DFT results

Within PET-OMat-S (machine-learned potential), RbHf2PCl6 (P4/mmm) is found to have an elastic constant C11 of 95.61 GPa, an elastic constant C12 of 19.33 GPa, an elastic constant C13 of 18.95 GPa, an elastic constant C33 of 89.35 GPa and an elastic constant C44 of 0.03 GPa.
Nb (Fm-3m) was studied in PET-OMAD-S (machine-learned potential) (remark: doubtful: the cell is unstable against strain in DFT), where its elastic constant C11 equals 6.05 GPa, its elastic constant C12 equals 243.9 GPa and its elastic constant C44 equals -30.12 GPa.
Within DFT (LDA), cuprite-type silver oxide (Pn-3m, #224) is found to have an elastic constant C11 of 104.6 GPa, an elastic constant C12 of 103.4 GPa and an elastic constant C44 of -4.15 GPa.
Within PET-OMat-S (machine-learned potential), Pd4GeSi3 (R3) is found to have an elastic constant C11 of 179.8 GPa, an elastic constant C12 of 112.3 GPa, an elastic constant C13 of 113.2 GPa, an elastic constant C33 of 147.6 GPa and an elastic constant C44 of -0.13 GPa.
Within EAM (force field), Cu (I4/mmm) (remark: doubtful: the cell is unstable against strain in DFT) is found to have an elastic constant C11 of 102.7 GPa, an elastic constant C12 of 143.0 GPa, an elastic constant C13 of 127.9 GPa, an elastic constant C33 of 159.5 GPa and an elastic constant C44 of 79.21 GPa.
Ni2VSb (Fm-3m, #225) (on the lattice of Ni2MnSb) was studied in PET-OMat-S (machine-learned potential), where its elastic constant C11 equals 133.1 GPa, its elastic constant C12 equals 158.7 GPa and its elastic constant C44 equals 62.86 GPa.
CaZnSeTe (R3m, #160) was studied in DFT-PBEsol, where its elastic constant C11 equals 54.22 GPa, its elastic constant C12 equals 30.49 GPa, its elastic constant C13 equals 29.61 GPa, its elastic constant C33 equals 67.14 GPa and its elastic constant C44 equals -2.22 GPa.
In2NiAg (F-43m, #216) was studied in DFT (r2SCAN) (remark: doubtful: the cell is unstable against strain in DFT), where its elastic constant C11 equals 70.69 GPa, its elastic constant C12 equals 98.11 GPa and its elastic constant C44 equals 15.51 GPa.
AuAg2In (Fm-3m, #225) was studied in MACE-MPA-0 (machine-learned potential), where its elastic constant C11 equals 70.67 GPa, its elastic constant C12 equals 85.93 GPa and its elastic constant C44 equals 37.83 GPa.
Cs2ZrF4Br2 (P4/mmm) was studied in PET-MAD-S 1.6 (machine-learned potential), where its elastic constant C11 equals 69.68 GPa, its elastic constant C12 equals 19.17 GPa, its elastic constant C13 equals 9.73 GPa, its elastic constant C33 equals 22.02 GPa and its elastic constant C44 equals 10.27 GPa.
NiPd (P-3m1, #164) was studied in SevenNet-l3i5 (machine-learned potential), where its elastic constant C11 equals 253.0 GPa, its elastic constant C12 equals 131.9 GPa, its elastic constant C13 equals 53.86 GPa, its elastic constant C33 equals 150.4 GPa and its elastic constant C44 equals -64.36 GPa.
Within SevenNet-l3i5 (machine-learned potential), SbBN2 (P3m1, #156) is found to have an elastic constant C11 of 175.8 GPa, an elastic constant C12 of 175.6 GPa, an elastic constant C13 of -5.54 GPa, an elastic constant C33 of 299.6 GPa and an elastic constant C44 of -14.00 GPa.